Formula; Symmetry; Theory; Remark; Result
Fe2O(PO4); C2/c, No. 15; r2SCAN+U; -; "occupation n_3d per Fe atom 5.9; centre of gravity of the occupied Fe 3d states with respect to the top of the valence band -5.58 eV; occupation n_3p per P atom 1.0; centre of gravity of the occupied P 3p states with respect to the top of the valence band -7.46 eV; occupation n_2p per O atom 5.2; centre of gravity of the occupied O 2p states with respect to the top of the valence band -4.93 eV"
K3GaH6; Cmc2_1, No. 36; DFT-r2SCAN; -; calculated Eg (direct) 3.88 eV
skutterudite EuOs4Sb12; -; r2SCAN+rVV10; -; heat of formation -0.21 eV atom⁻¹
Sc3MgGa2; P4/mmm, No. 123; DFT-r2SCAN; -; "absolute value of eQV_zz/h at the gallium nucleus 6.03 MHz; highest pure quadrupole resonance frequency of gallium 3.02 MHz"
La3In2Ga; P-3m1, No. 164; DFT-r2SCAN; metallic, and in good metals electrons carry most of the heat; "B/G ratio 2.23; longitudinal wave speed cL 3.55 km/s; transverse wave speed cT 1.88 km/s; mean acoustic wave velocity 2.10 km/s; Debye temperature θD 202 K; κL,min 0.42 W/mK"
AgPdIrO6; P-31c; DFT-r2SCAN; -; "absolute value of the spin moment μS at the Ir site (SOC included) 0.63 Bohr magnetons; net spin moment with SOC 1.70 μB per formula unit"
K2Ag2ZrS4; C222; DFT-HSE06; -; "calculated Eg (direct) 3.29 eV; calculated SOC-corrected band gap 2.84 eV"
PrHIBr; P-3m1, No. 164; r2SCAN+rVV10 shifted to the HSE06 gap; -; "n∞ 2.19; high-frequency dielectric constant 4.80; n at 589 nm 2.28; Δn(λ → ∞) 0.058; birefringence at 589 nm 0.073; constringence 19"